Calculated properties

rev-vdW-DF2 run on palladium germanide (Pd4Ge) [Cmmm, No. 65], (100) facet, 8.0 Å film finished: density of states within about 0.2 eV of the Fermi energy = 0.429 states/eV per atom
HSE06 run on Y-In-Al compound Y12In3Al [P4/mmm, No. 123], neutral indium antisite on the yttrium site (site 5 of 5), 32-atom cell finished: density of states within about 0.4 eV of the Fermi energy = 0.954 states/eV per atom
r2SCAN+D4 run on BaO6Br2 [C2/c], neutral Ba vacancy, 36-atom cell, from the pure elements (remark: doubtful: it includes the strain energy of another functional's geometry) finished: formation enthalpy = 12.74 eV
HSE06 run on molybdenum boride (Mo3B2) [P4/mbm, No. 127], germanium substituting for molybdenum (6-fold site), 4.17% Ge finished: density of states within about 0.4 eV of the Fermi energy = 0.391 states/eV per atom
HSE06 run on zirconium titanate [I41md, No. 109], (110) facet, 4.7 Å film finished: ionisation energy = 8.79 eV
PBEsol run on Y2CoNi3Ge4 [P-4m2] finished: average volume per atom = 15.4 Å3/atom
r2SCAN run on barium iridium palladium oxide (BaIrPdO6) [P312, No. 149], (11-20) facet, 5.2 Å film (remark: doubtful: it includes the strain energy of another functional's geometry) finished: surface energy = 1.07 J/m²
r2SCAN run on Ge2C [I-4m2, No. 119], (100) facet, 7.0 Å film finished: density of states within about 0.2 eV of the Fermi energy = 0.216 states/eV per atom
OFR2 run on L12 Fe3Ga, titanium substituting for gallium, 11.1% Ti (remark: doubtful) finished: density of states within about 0.4 eV of the Fermi energy = 0.609 states/eV per atom, spin polarisation near the Fermi level = -35.02 %, total spin magnetic moment of the cell = 61.16 Bohr magnetons, largest single-site spin moment (m_max) = 2.361 Bohr magnetons
vdW-DF3-opt1 run on Ti4SiC2As [P-6m2, No. 187], (11-20) facet, 4.6 Å film finished: WF = 3.99 eV
PBEsol run on scandium aluminum silicide (Sc2AlSi2) [P4/mbm, No. 127], cadmium substituting for aluminum, 1 in 6 finished: ΔE_sub = 0.41 eV
r2SCAN run on Nb-Ru-Ni-Al compound NbRu3Ni2Al4 [Amm2, No. 38], (010) facet, 4.2 Å film finished: WF = 4.79 eV